Bismuth at the scandium position (Bi_Sc) in monoclinic ScAl7N8 in Cm, No. 8 (an ordered alloy) was studied in HSE06 (remark: spin-orbit coupling matters here, and is left out; a charge may not be stable; the host's gap may be too narrow), where its transition level above valence band (0/-1) equals 4.87 eV, its transition level below conduction band (0/-1) equals 0.48 eV, its transition level above valence band (-1/-2) equals 5.07 eV and its transition level below conduction band (-1/-2) equals 0.28 eV.
The band of the bend of OH bonded to Ga and In (the higher in wavenumber of 2 such; one mode per cell) at the reacting site before the step O-H* + O-MoO2Cl* → (O)2MoO2* + HCl (earlier: MoO2Cl2 binds at O-H and loses Cl as HCl) on OH-terminated amorphous InGaZnO4 (6.9 OH nm⁻²) (1.2 nm² cell) was studied in rev-vdW-DF2 (remark: not checked against measurements; one small patch, and a learned potential made the glass), where its infrared intensity (per cell, field normal to the surface) equals 0.4 km/mol.
A silicon–titanium defect pair (Si_Hf–Ti_Hf) in orthorhombic HfO2 in Pca2_1, No. 29 (charge -3, spin 3/2, about C1 symmetry, nucleus: Si with 3 O at 1.67 to 1.70 Å, part of the defect, 3.24 Å from the atom with the most spin) was studied in PBEsol on HSE06 geometries (remark: a state with opposed spins is lower; the ground state is unsure; the electron may be partly the host's own; the isotropic part lacks core polarization), where its isotropic ²⁹Si hyperfine coupling a equals -504 MHz and its axial ²⁹Si hyperfine coupling b (A∥ = a + 2b) equals -17.8 MHz.
polar orthorhombic (Pca21) ZrO2 with Ba on 6.25% of the cation sites and compensating vacancies on 3.12% of the O sites ((001) film at -2% biaxial strain, one quasi-random Zr30Ba2O62 cell, uniform polarization reversal with oxygen crossing the cation planes, through Pbcm) was studied in r2SCAN+rVV10 (remark: not checked against measurements), where its switching barrier equals 103.1 meV per formula unit, its energy of the reversed state relative to the start, with the dopants left in place equals 0.1 meV per formula unit and its spontaneous polarization (half the charge switched along c) equals 56.8 μC/cm².